DFT results

We ran r²SCAN+rVV10 on CuAu$_2$GeP$_2$ in P$\bar{1}$ and found that its formation energy is -0.07 eV/atom.